Formula & Symmetry & measured & Functional & Birefringence & Optical refractive index \\
\hline
Mg9Se8Br2 & R-3m & - & r2SCAN, of the electrons alone, at long wavelengths & 0.086 & 2.267 \\
Na2Be3Al2F14 & P1 & - & r2SCAN, of the electrons alone, at long wavelengths & 0.011 & 1.310 \\
HoOCl (holmium oxychloride) & P4/nmm & - & r2SCAN, of the electrons alone, at long wavelengths & 0.062 & 2.009 \\
RbMgAlF6 & Imma & - & r2SCAN, of the electrons alone, at long wavelengths & 0.006 & 1.388 \\
Ta3O7F & Cmmm & - & r2SCAN, of the electrons alone, at long wavelengths & 0.412 & 2.256 \\
YI3 & R-3 & - & r2SCAN, of the electrons alone, at long wavelengths & 0.106 & 2.027 \\
ReTeS & F-43m & - & r2SCAN, of the electrons alone, at long wavelengths & 0.000 & 3.935 \\
TlPbBr2Cl & Cmcm & - & r2SCAN, of the electrons alone, at long wavelengths & 0.143 & 2.170 \\
Na2HfO3 (sodium hafnate) & C2/m & - & r2SCAN, of the electrons alone, at long wavelengths & 0.169 & 1.808 \\
NaZr2H3O3 & R3m & - & r2SCAN, of the electrons alone, at long wavelengths & 0.111 & 2.161 \\
MgIn2Te4 (magnesium indium telluride) & I-42m & - & r2SCAN, of the electrons alone, at long wavelengths & 0.051 & 2.780 \\
BiSBr (bismuth sulfobromide) & Pnma & - & r2SCAN, of the electrons alone, at long wavelengths & 0.272 & 2.847 \\
K2AgSb & Cmcm & - & r2SCAN, of the electrons alone, at long wavelengths & 0.533 & 2.560 \\
Ag2ZnCl4 & I-42m & - & r2SCAN, of the electrons alone, at long wavelengths & 0.019 & 1.783 \\
KSn2SbTe4 & C2/m & - & r2SCAN, of the electrons alone & 1.053 & 4.611 \\
Be4O(SO4)3 & F-43c & - & r2SCAN, of the electrons alone, at long wavelengths & 0.000 & 1.416 \\
Al2Te5 & C2/m & - & r2SCAN, of the electrons alone & 1.213 & 3.165 \\
K4HfTe3Cl2 & P21/m & - & r2SCAN, of the electrons alone, at long wavelengths & 0.612 & 2.166 \\
BaHSeI & P63mc & - & r2SCAN, of the electrons alone, at long wavelengths & 0.062 & 1.864 \\
alpha-zirconium nitride iodide & - & - & r2SCAN, of the electrons alone, at long wavelengths & 0.488 & 2.442 \\
Bi2CdO4 & C2/m & - & r2SCAN, of the electrons alone & 0.283 & 2.274 \\
Tl2HgBr4 & Pbam & - & r2SCAN, of the electrons alone & 0.089 & 2.182 \\
Tl4Br3Cl & P4/mmm & - & r2SCAN, of the electrons alone, at long wavelengths & 0.004 & 2.357 \\
CdZn2PBr3 & Pm & - & r2SCAN, of the electrons alone, at long wavelengths & 0.054 & 2.148 \\
perovskite potassium copper fluoride & I4/mcm & - & PBEsol+U, of the electrons alone, at long wavelengths & 0.065 & 1.626 \\
ordered Cd0.5Zn0.5Sb2 & F222 & - & r2SCAN, of the electrons alone, at long wavelengths & 0.169 & 4.760 \\
NaCuTe & P4/nmm & - & r2SCAN, of the electrons alone, at long wavelengths & 0.275 & 2.738 \\
RbB2F7 & P-1 & - & r2SCAN, of the electrons alone, at long wavelengths & 0.016 & 1.358 \\
V2Mo2O11 & C2 & - & r2SCAN, of the electrons alone, at long wavelengths & 0.582 & 2.354 \\
SiO2 (silica) & P6/mmm & SiO2 (quartz): refractive index = 1.544 (at 589 nm, uniaxial crystal); SiO2 (quartz, P3121): size of the birefringence = 0.00906 (single crystal, at 632.8 nm) & HSE06, of the electrons alone, at long wavelengths & 0.060 & 1.392 \\
akimotoite (magnesium metasilicate) & R-3 & MgSiO3 (enstatite (orthorhombic), Pbca): size of the birefringence = 0.009; MgSiO3 (clinoenstatite): refractive index = 1.66 (at 589 nm, single listed index) & HSE06, of the electrons alone, at long wavelengths & 0.027 & 1.722 \\
CaZn2As2 & P-3m1 & - & HSE06, of the electrons alone, at long wavelengths & 0.096 & 3.200 \\